First-principles data

gaseous V(NCO)4⁻, triplet, anion of: tetrakis(isocyanato)vanadium; ωB97M-V//ωB97X-D3(BJ) (remark: the singlet is spin-contaminated, so the true gap is probably about twice this); electronic energy of the singlet relative to the triplet: 0.52 eV